According to DFT-r2SCAN, trigonal magnesium ditantalate [P321] has a powder d of 0.28 pm/V, a largest d with pump and harmonic polarised alike of 0.41 pm/V and a Miller ratio of 0.005 pm/V. At the DFT-r2SCAN level, tetragonal ordered CdTe0.25Se0.5S0.25 [I-42m] shows a powder d of 28.9 pm/V, a largest d with pump and harmonic polarised alike of 39.5 pm/V and a Miller ratio of 0.167 pm/V. At the DFT-r2SCAN level, orthorhombic BaZn2Ti2O7 [Imm2] shows a powder d of 8.82 pm/V, a largest d with pump and harmonic polarised alike of 10.3 pm/V and a Miller ratio of 0.191 pm/V. At the DFT-r2SCAN level, Sr2Ta2O7 [Cmc21] shows a powder d of 0.61 pm/V, a largest d with pump and harmonic polarised alike of 0.96 pm/V and a Miller ratio of 0.020 pm/V. According to DFT-r2SCAN, Zn3GaAlSe6 [R3] has a powder d of 13.4 pm/V, a largest d with pump and harmonic polarised alike of 30.9 pm/V and a Miller ratio of 0.100 pm/V. At the DFT-r2SCAN level, triclinic ZnIn2Te3Se [P1] shows a powder d of 70.4 pm/V, a largest d with pump and harmonic polarised alike of 112 pm/V and a Miller ratio of 0.177 pm/V. According to r2SCAN+rVV10, tetragonal CdSb2 [I4122] has a powder d of 0.00 pm/V and a largest d with pump and harmonic polarised alike of 0.00 pm/V. According to DFT-r2SCAN, tetragonal HgBeS2 [I-42d] has a powder d of 22.8 pm/V, a largest d with pump and harmonic polarised alike of 31.1 pm/V and a Miller ratio of 0.125 pm/V. When CsClO4 (Pnma) is measured, the refractive index is 1.479 (at 589 nm). According to DFT-r2SCAN, cubic caesium perchlorate has a powder d of 0.28 pm/V, a largest d with pump and harmonic polarised alike of 0.38 pm/V, a refractive index of 1.452 and a Miller ratio of 0.206 pm/V. According to DFT-r2SCAN, orthorhombic lanthanum orthotantalate [Cmc21] has a powder d of 3.12 pm/V, a largest d with pump and harmonic polarised alike of 5.39 pm/V and a Miller ratio of 0.062 pm/V. According to DFT-r2SCAN, tetragonal AgInGeTe4 [I-4] has a powder d of 223 pm/V, a largest d with pump and harmonic polarised alike of 305 pm/V and a Miller ratio of 0.214 pm/V. At the DFT-r2SCAN level, orthorhombic MoO2Cl2·H2O [Pmn21] shows a powder d of 2.05 pm/V, a largest d with pump and harmonic polarised alike of 2.75 pm/V and a Miller ratio of 0.121 pm/V. According to DFT-r2SCAN, orthorhombic ZnBe2S3 [Fdd2] has a powder d of 3.99 pm/V, a largest d with pump and harmonic polarised alike of 5.47 pm/V and a Miller ratio of 0.056 pm/V. At the DFT-r2SCAN level, tetragonal hexalithium disilicate [P-421m] shows a powder d of 0.08 pm/V, a largest d with pump and harmonic polarised alike of 0.11 pm/V and a Miller ratio of 0.021 pm/V. At the DFT-r2SCAN level, monoclinic GaAl2As3 [Cc] shows a powder d of 36.8 pm/V, a largest d with pump and harmonic polarised alike of 51.8 pm/V and a Miller ratio of 0.068 pm/V. According to DFT-r2SCAN, rhombohedral caesium bromate [R3m] has a powder d of 1.01 pm/V, a largest d with pump and harmonic polarised alike of 1.32 pm/V and a Miller ratio of 0.200 pm/V.